DFT results

## LiAlGeSe4 (space group I-4, no. 82)
r²SCAN+rVV10, without spin-orbit coupling, at 300 K results
electron density-of-states effective mass: 0.53 m_0
hole density-of-states effective mass: 8.98 m_0

## RbNd2CuS4 (space group Cmcm, no. 63)
r²SCAN+rVV10, without spin-orbit coupling, at 300 K results
electron density-of-states effective mass: 0.83 m_0
hole density-of-states effective mass: 1.79 m_0

## Cu2MgSiTe4 (space group I-42m, no. 121)
r²SCAN+rVV10, without spin-orbit coupling, at 300 K results
electron density-of-states effective mass: 0.60 m_0
hole density-of-states effective mass: 1.46 m_0

## GdMnO3 (gadolinium manganite) (space group Pnma, no. 62)
r²SCAN+U+rVV10, without spin-orbit coupling, at 300 K results
electron density-of-states effective mass: 2.12 m_0
hole density-of-states effective mass: 2.78 m_0

## SrCeN2 (space group R-3m, no. 166)
r²SCAN+rVV10, without spin-orbit coupling, at 300 K results
electron density-of-states effective mass: 9.88 m_0
hole density-of-states effective mass: 3.38 m_0

## In2(CN2)3 (space group R-3c)
r²SCAN results
electron density-of-states effective mass: 0.93 m_0
hole density-of-states effective mass: 7.18 m_0
closest approach in energy of the next band to the lowest conduction band in the vicinity of the CBM: 1.15 eV
lightest principal electron mass: 0.45 m_0
maximum directional electron effective mass: 1.40 m_0
magnitude of the exchange splitting of the conduction band edge: 0.00 eV

## SrLuCuS3 (space group Cmcm, no. 63)
r²SCAN results
electron density-of-states effective mass: 0.64 m_0
hole density-of-states effective mass: 1.15 m_0
closest approach in energy of the next band to the lowest conduction band in the vicinity of the CBM: 0.50 eV
lightest principal electron mass: 0.35 m_0
maximum directional electron effective mass: 0.96 m_0
magnitude of the exchange splitting of the conduction band edge: 0.00 eV

## NaCu2NbS4 (space group Ama2, no. 40)
r²SCAN results
electron density-of-states effective mass: 3.36 m_0
hole density-of-states effective mass: 3.37 m_0
closest approach in energy of the next band to the lowest conduction band in the vicinity of the CBM: 0.00 eV
lightest principal electron mass: 0.94 m_0
maximum directional electron effective mass: 48.35 m_0
magnitude of the exchange splitting of the conduction band edge: 0.00 eV

## Ag3CuS2 (space group I41/a)
a calculation of effective masses (r²SCAN on HSE06's structure, without spin-orbit coupling) results
electron density-of-states effective mass: 0.44 m_0
hole density-of-states effective mass: 6.27 m_0
mean hole effective mass mh*: 1.46 m_0
closest approach in energy of the next band to the lowest conduction band in the vicinity of the CBM: 0.18 eV
lightest principal electron mass: 0.43 m_0
maximum directional electron effective mass: 0.49 m_0

## Li2ZnSiO4 (space group Pmn21)
a calculation of effective masses (r²SCAN on HSE06's structure, without spin-orbit coupling) results
electron density-of-states effective mass: 0.46 m_0
hole density-of-states effective mass: 6.60 m_0
mean hole effective mass mh*: 4.68 m_0
closest approach in energy of the next band to the lowest conduction band in the vicinity of the CBM: 2.59 eV
lightest principal electron mass: 0.41 m_0
maximum directional electron effective mass: 0.52 m_0

## AgGaSeS (space group Cc)
r²SCAN+rVV10 results
electron density-of-states effective mass: 0.14 m_0
hole density-of-states effective mass: 0.81 m_0
closest approach in energy of the next band to the lowest conduction band in the vicinity of the CBM: 1.51 eV
lightest principal electron mass: 0.14 m_0
maximum directional electron effective mass: 0.16 m_0
magnitude of the exchange splitting of the conduction band edge: 0.00 eV

## Y18Cu6TiSi5S42 (space group R3, no. 146)
r²SCAN, without spin-orbit coupling, at 300 K results
electron density-of-states effective mass: 7.24 m_0
hole density-of-states effective mass: 2.48 m_0

## NaAlO2 (space group Pna21)
r²SCAN+rVV10 results
electron density-of-states effective mass: 0.43 m_0
hole density-of-states effective mass: 9.17 m_0
closest approach in energy of the next band to the lowest conduction band in the vicinity of the CBM: 3.18 eV
lightest principal electron mass: 0.43 m_0
maximum directional electron effective mass: 0.44 m_0
magnitude of the exchange splitting of the conduction band edge: 0.00 eV

## Mg3ZnSe4 (space group P-43m)
r²SCAN+rVV10, without spin-orbit coupling, at 300 K results
electron density-of-states effective mass: 0.20 m_0
hole density-of-states effective mass: 3.76 m_0

## ThGeO4 (thorium germanate) (space group I4_1/a, no. 88)
r²SCAN results
electron density-of-states effective mass: 0.71 m_0
hole density-of-states effective mass: 9.19 m_0
closest approach in energy of the next band to the lowest conduction band in the vicinity of the CBM: 0.75 eV
lightest principal electron mass: 0.69 m_0
maximum directional electron effective mass: 0.79 m_0
magnitude of the exchange splitting of the conduction band edge: 0.00 eV

## BaCdPF (space group P4/nmm, no. 129)
r²SCAN+rVV10, without spin-orbit coupling, at 300 K results
electron density-of-states effective mass: 0.39 m_0
hole density-of-states effective mass: 2.74 m_0

## BaY2NiO5 (space group Immm, no. 71)
r²SCAN+U+rVV10, without spin-orbit coupling, at 300 K results
electron density-of-states effective mass: 0.78 m_0
hole density-of-states effective mass: 2.54 m_0

## BiScS3 (space group R3c, no. 161)
r²SCAN+rVV10 results
electron density-of-states effective mass: 4.43 m_0
hole density-of-states effective mass: 3.70 m_0
closest approach in energy of the next band to the lowest conduction band in the vicinity of the CBM: 0.00 eV
lightest principal electron mass: 0.56 m_0
maximum directional electron effective mass: 1.65 m_0
magnitude of the exchange splitting of the conduction band edge: 0.00 eV

## Li4Sr3Si2N6 (space group C2/m, no. 12)
r²SCAN+rVV10, without spin-orbit coupling, at 300 K results
electron density-of-states effective mass: 1.35 m_0
hole density-of-states effective mass: 2.26 m_0

## ScGaO3 (space group C2/m)
r²SCAN, without spin-orbit coupling, at 300 K results
electron density-of-states effective mass: 0.48 m_0
hole density-of-states effective mass: 5.66 m_0

## LuGaO3 (space group P6_3cm, no. 185)
r²SCAN+rVV10 results
electron density-of-states effective mass: 0.37 m_0
hole density-of-states effective mass: 15.38 m_0
closest approach in energy of the next band to the lowest conduction band in the vicinity of the CBM: 1.08 eV
lightest principal electron mass: 0.36 m_0
maximum directional electron effective mass: 0.40 m_0
magnitude of the exchange splitting of the conduction band edge: 0.00 eV

## AcH3 (actinium trihydride) (space group Fm-3m, no. 225)
r²SCAN results
electron density-of-states effective mass: 2.51 m_0
hole density-of-states effective mass: 0.35 m_0
r2SCAN-calculated average mh*: 0.35 m_0
closest approach in energy of the next band to the lowest conduction band in the vicinity of the CBM: 0.00 eV
lightest principal electron mass: 0.53 m_0
maximum directional electron effective mass: 0.53 m_0

## RbAgBi2O4 (space group C2/m, no. 12)
r²SCAN results
electron density-of-states effective mass: 1.18 m_0
hole density-of-states effective mass: 2.36 m_0
r2SCAN-calculated average mh*: 1.73 m_0
closest approach in energy of the next band to the lowest conduction band in the vicinity of the CBM: 0.70 eV
lightest principal electron mass: 0.57 m_0
maximum directional electron effective mass: 0.97 m_0

## argyrodite Cu7PS6 (space group P2_13, no. 198)
r²SCAN results
electron density-of-states effective mass: 0.63 m_0
hole density-of-states effective mass: 9.90 m_0
closest approach in energy of the next band to the lowest conduction band in the vicinity of the CBM: 0.68 eV
lightest principal electron mass: 0.66 m_0
maximum directional electron effective mass: 0.66 m_0
magnitude of the exchange splitting of the conduction band edge: 0.00 eV